Calculated properties

* HfZrTiPd4As4 (space group Pm): HSE06+SOC undoped conductivity over relaxation time (best conducting, 300 K) 28 ×10¹⁸ per Ω m s, undoped conductivity over relaxation time (best conducting, 600 K) 30 ×10¹⁸ per Ω m s, undoped conductivity over relaxation time (best conducting, 900 K) 33 ×10¹⁸ per Ω m s, undoped conductivity over relaxation time (second, 300 K) 17 ×10¹⁸ per Ω m s, undoped conductivity over relaxation time (second, 600 K) 19 ×10¹⁸ per Ω m s, undoped conductivity over relaxation time (second, 900 K) 21 ×10¹⁸ per Ω m s
* Cu2ZnSnSe2S2 (space group Fmm2): r2SCAN+SOC (remark: The undoped crystal's own electrons and holes change the coefficient by 10 μV/K or more up to 10¹⁸ per cm³ at 300 K, up to 10¹⁹ at 600 K and up to 10²⁰ at 900 K, and the second set's often at heavier doping and lower temperature too. Those values, of which some even have their sign reversed, hang on the gap, and on giving electrons and holes the same relaxation time. r2SCAN usually makes a gap too narrow. HSE06 gives these bands a gap of 0.82 eV) undoped conductivity over relaxation time (c, 300 K) 0.064 ×10¹⁸ per Ω m s, undoped conductivity over relaxation time (c, 600 K) 0.64 ×10¹⁸ per Ω m s, undoped conductivity over relaxation time (c, 900 K) 1.8 ×10¹⁸ per Ω m s
* Ag2SnTe3 (space group Cmc21): r2SCAN+SOC (remark: The undoped crystal's own electrons and holes change the coefficient by 10 μV/K or more up to 10¹⁸ per cm³ at 300 K, up to 10¹⁹ at 600 K and up to 10²⁰ at 900 K, and the second set's often at heavier doping and lower temperature too. Those values, of which some even have their sign reversed, hang on the gap, and on giving electrons and holes the same relaxation time. r2SCAN usually makes a gap too narrow. HSE06 gives these bands a gap of 0.38 eV) undoped conductivity over relaxation time (a, 300 K) 0.099 ×10¹⁸ per Ω m s, undoped conductivity over relaxation time (a, 600 K) 0.52 ×10¹⁸ per Ω m s, undoped conductivity over relaxation time (a, 900 K) 1.3 ×10¹⁸ per Ω m s, undoped conductivity over relaxation time (b, 300 K) 0.13 ×10¹⁸ per Ω m s, undoped conductivity over relaxation time (b, 600 K) 0.67 ×10¹⁸ per Ω m s, undoped conductivity over relaxation time (b, 900 K) 1.9 ×10¹⁸ per Ω m s
* Cd2Sn2SbP3 (space group C2): HSE06+SOC undoped conductivity over relaxation time (600 K) 0.0013 ×10¹⁸ per Ω m s, undoped conductivity over relaxation time (900 K) 0.033 ×10¹⁸ per Ω m s
* HgCd2S3 (space group Cmc21): r2SCAN+SOC (remark: The undoped crystal's own electrons and holes change the coefficient by 10 μV/K or more up to 10¹⁸ per cm³ at 900 K, and the second set's often at heavier doping and lower temperature too. Those values hang on the gap, and on giving electrons and holes the same relaxation time. r2SCAN usually makes a gap too narrow. HSE06 gives these bands a gap of 1.60 eV) undoped conductivity over relaxation time (a, 600 K) 0.00024 ×10¹⁸ per Ω m s, undoped conductivity over relaxation time (a, 900 K) 0.012 ×10¹⁸ per Ω m s, undoped conductivity over relaxation time (b, 600 K) 0.00025 ×10¹⁸ per Ω m s, undoped conductivity over relaxation time (b, 900 K) 0.012 ×10¹⁸ per Ω m s, undoped conductivity over relaxation time (c, 600 K) 0.00026 ×10¹⁸ per Ω m s, undoped conductivity over relaxation time (c, 900 K) 0.013 ×10¹⁸ per Ω m s
* SnAg₂TeSe₂ (space group Cmc2₁): r2SCAN+SOC (remark: The undoped crystal's own electrons and holes change the coefficient by 10 μV/K or more up to 10¹⁸ per cm³ at 300 K, up to 10¹⁹ at 600 K and up to 10²⁰ at 900 K, and the second set's often at heavier doping and lower temperature too. Those values, of which some even have their sign reversed, hang on the gap, and on giving electrons and holes the same relaxation time. r2SCAN usually makes a gap too narrow. HSE06 gives these bands a gap of 0.63 eV) undoped conductivity over relaxation time (c, 300 K) 0.040 ×10¹⁸ per Ω m s, undoped conductivity over relaxation time (c, 600 K) 0.53 ×10¹⁸ per Ω m s, undoped conductivity over relaxation time (c, 900 K) 1.5 ×10¹⁸ per Ω m s
* CdHg₂S₃ (space group Cmc2₁): HSE06+SOC undoped conductivity over relaxation time (a, 600 K) 0.00023 ×10¹⁸ per Ω m s, undoped conductivity over relaxation time (a, 900 K) 0.012 ×10¹⁸ per Ω m s, undoped conductivity over relaxation time (b, 600 K) 0.00024 ×10¹⁸ per Ω m s, undoped conductivity over relaxation time (b, 900 K) 0.012 ×10¹⁸ per Ω m s, undoped conductivity over relaxation time (c, 600 K) 0.00024 ×10¹⁸ per Ω m s, undoped conductivity over relaxation time (c, 900 K) 0.012 ×10¹⁸ per Ω m s
* Zr2TeS3 (space group C2/m): HSE06+SOC undoped conductivity over relaxation time (300 K) 0.0027 ×10¹⁸ per Ω m s, undoped conductivity over relaxation time (600 K) 0.30 ×10¹⁸ per Ω m s, undoped conductivity over relaxation time (900 K) 1.8 ×10¹⁸ per Ω m s
* SnAgLaTe₃ (space group P2₁/m): r2SCAN+SOC (remark: The undoped crystal's own electrons and holes change the coefficient by 10 μV/K or more up to 10¹⁸ per cm³ at 900 K, and the second set's often at heavier doping and lower temperature too. Those values hang on the gap, and on giving electrons and holes the same relaxation time. r2SCAN usually makes a gap too narrow. HSE06 gives these bands a gap of 1.10 eV) undoped conductivity over relaxation time (best conducting, 600 K) 0.00094 ×10¹⁸ per Ω m s, undoped conductivity over relaxation time (best conducting, 900 K) 0.034 ×10¹⁸ per Ω m s, undoped conductivity over relaxation time (second, 600 K) 0.00050 ×10¹⁸ per Ω m s, undoped conductivity over relaxation time (second, 900 K) 0.018 ×10¹⁸ per Ω m s, undoped conductivity over relaxation time (third, 600 K) 0.00025 ×10¹⁸ per Ω m s, undoped conductivity over relaxation time (third, 900 K) 0.0098 ×10¹⁸ per Ω m s
* MgCaBaTe₃ (space group Cmcm): HSE06+SOC undoped conductivity over relaxation time (a, 900 K) 3.4e-05 ×10¹⁸ per Ω m s, undoped conductivity over relaxation time (b, 900 K) 1.9e-05 ×10¹⁸ per Ω m s, undoped conductivity over relaxation time (c, 900 K) 2.1e-05 ×10¹⁸ per Ω m s
* Ca₅As₃F (space group I4/mcm): r2SCAN+SOC undoped conductivity over relaxation time (600 K) 2.4e-05 ×10¹⁸ per Ω m s, undoped conductivity over relaxation time (900 K) 0.0029 ×10¹⁸ per Ω m s
* CaSb2Te4 (space group R-3m): HSE06+SOC undoped conductivity over relaxation time (300 K) 2.7e-05 ×10¹⁸ per Ω m s, undoped conductivity over relaxation time (600 K) 0.014 ×10¹⁸ per Ω m s, undoped conductivity over relaxation time (900 K) 0.14 ×10¹⁸ per Ω m s
* SbAsS₃ (space group Pnma): r2SCAN+SOC undoped conductivity over relaxation time (900 K) 0.0014 ×10¹⁸ per Ω m s
* HfPbS₃ (space group Pnma): r2SCAN+SOC undoped conductivity over relaxation time (900 K) 0.00044 ×10¹⁸ per Ω m s
* Sr₃Ge₂N₂ (space group P2₁/m): HSE06+SOC undoped conductivity over relaxation time (best conducting, 300 K) 360 ×10¹⁸ per Ω m s, undoped conductivity over relaxation time (best conducting, 600 K) 360 ×10¹⁸ per Ω m s, undoped conductivity over relaxation time (best conducting, 900 K) 360 ×10¹⁸ per Ω m s, undoped conductivity over relaxation time (second, 300 K) 8.9 ×10¹⁸ per Ω m s, undoped conductivity over relaxation time (second, 600 K) 8.9 ×10¹⁸ per Ω m s, undoped conductivity over relaxation time (second, 900 K) 8.8 ×10¹⁸ per Ω m s
* ZrScCuS₄ (space group Imma): HSE06+SOC undoped conductivity over relaxation time (a, 600 K) 0.0029 ×10¹⁸ per Ω m s, undoped conductivity over relaxation time (a, 900 K) 0.063 ×10¹⁸ per Ω m s, undoped conductivity over relaxation time (b, 600 K) 0.0034 ×10¹⁸ per Ω m s, undoped conductivity over relaxation time (b, 900 K) 0.073 ×10¹⁸ per Ω m s, undoped conductivity over relaxation time (c, 600 K) 0.0026 ×10¹⁸ per Ω m s, undoped conductivity over relaxation time (c, 900 K) 0.053 ×10¹⁸ per Ω m s
* GaAgTeS (space group Cc): HSE06+SOC undoped conductivity over relaxation time (best conducting, 900 K) 0.00023 ×10¹⁸ per Ω m s, undoped conductivity over relaxation time (second, 900 K) 0.00021 ×10¹⁸ per Ω m s, undoped conductivity over relaxation time (third, 900 K) 0.00019 ×10¹⁸ per Ω m s
* PdBaS₂ (space group Cmcm): HSE06+SOC undoped conductivity over relaxation time (600 K) 8.2e-05 ×10¹⁸ per Ω m s, undoped conductivity over relaxation time (900 K) 0.0068 ×10¹⁸ per Ω m s
* AlSiP (space group P3m1): HSE06+SOC undoped conductivity over relaxation time (900 K) 0.00050 ×10¹⁸ per Ω m s
* GaCuSeS (space group I2₁2₁2₁): HSE06+SOC undoped conductivity over relaxation time (900 K) 0.00011 ×10¹⁸ per Ω m s
* AuCaSb (space group P6₃mc): r2SCAN+SOC (remark: The undoped crystal's own electrons and holes change the coefficient by 10 μV/K or more up to 10²⁰ per cm³ at 300 K, up to 10²⁰ at 600 K and up to 10²⁰ at 900 K, and the second set's often at heavier doping and lower temperature too. Those values, of which some even have their sign reversed, hang on the overlap, and on giving electrons and holes the same relaxation time. r2SCAN can close a real gap) undoped conductivity over relaxation time (300 K) 16 ×10¹⁸ per Ω m s, undoped conductivity over relaxation time (600 K) 20 ×10¹⁸ per Ω m s, undoped conductivity over relaxation time (900 K) 23 ×10¹⁸ per Ω m s
* ZrCu₂Ba₂S₅ (space group C2/m): r2SCAN+SOC (remark: The undoped crystal's own electrons and holes change the coefficient by 10 μV/K or more up to 10¹⁹ per cm³ at 600 K and up to 10²⁰ at 900 K, and the second set's often at heavier doping and lower temperature too. Those values, of which some even have their sign reversed, hang on the gap, and on giving electrons and holes the same relaxation time. r2SCAN usually makes a gap too narrow. HSE06 gives these bands a gap of 0.95 eV) undoped conductivity over relaxation time (300 K) 0.0027 ×10¹⁸ per Ω m s, undoped conductivity over relaxation time (600 K) 0.19 ×10¹⁸ per Ω m s, undoped conductivity over relaxation time (900 K) 1.0 ×10¹⁸ per Ω m s
* TiMgN₂ (space group R3̄m): r2SCAN+SOC (remark: The undoped crystal's own electrons and holes change the coefficient by 10 μV/K or more up to 10¹⁸ per cm³ at 600 K and up to 10¹⁹ at 900 K, and the second set's often at heavier doping and lower temperature too. Those values hang on the gap, and on giving electrons and holes the same relaxation time. r2SCAN usually makes a gap too narrow. HSE06 gives these bands a gap of 1.27 eV) undoped conductivity over relaxation time (a, 300 K) 1.8e-05 ×10¹⁸ per Ω m s, undoped conductivity over relaxation time (a, 600 K) 0.024 ×10¹⁸ per Ω m s, undoped conductivity over relaxation time (a, 900 K) 0.35 ×10¹⁸ per Ω m s, undoped conductivity over relaxation time (c, 300 K) 7.7e-06 ×10¹⁸ per Ω m s, undoped conductivity over relaxation time (c, 600 K) 0.011 ×10¹⁸ per Ω m s, undoped conductivity over relaxation time (c, 900 K) 0.18 ×10¹⁸ per Ω m s
* orthorhombic SiAs2 (space group Pbam): r2SCAN+SOC (remark: The undoped crystal's own electrons and holes change the coefficient by 10 μV/K or more up to 10¹⁸ per cm³ at 900 K, and the second set's often at heavier doping and lower temperature too. Those values hang on the gap, and on giving electrons and holes the same relaxation time. r2SCAN usually makes a gap too narrow. HSE06 gives these bands a gap of 1.50 eV) undoped conductivity over relaxation time (600 K) 6.3e-05 ×10¹⁸ per Ω m s, undoped conductivity over relaxation time (900 K) 0.0057 ×10¹⁸ per Ω m s